Crystal, System, Functional, Remark, Result
Cu-for-Sc substitution at the coincidence-site-lattice interface of Al3Sc(111) with O-terminated α-quartz SiO2(0001), "interfacial solute density of one atom per 0.87 nm², 3:4 surface cells in coincidence at 30°, SiO2 side strained by 1.7% and 1.7%", r2SCAN, "not checked against measurements; an idealized interface, with no sites tried inside the SiO2; the partner has distorted; a lower structure may exist; the conductor would break within itself first; the fracture surfaces are metastable; the bare oxygen-rich face may have a lower form", "free surface segregation energy, bulk Al3Sc substitutional site → Al3Sc fracture surface (negative when surface-bound) -1.81 eV"
P substituting for Sc at the coincidence interface of Al3Sc(111) with Ti-terminated TiN(111), "interfacial solute density of one atom per 0.87 nm², 1:4 surface cells in coincidence at 0°, TiN side strained by -3.4% and -3.4%", r2SCAN, "not checked against measurements; an idealized interface, with no sites tried inside the TiN; the conductor would break within itself first", FS segregation energy on the TiN side of the fracture with respect to substitutional solute in bulk Al3Sc (negative favors segregation) -2.39 eV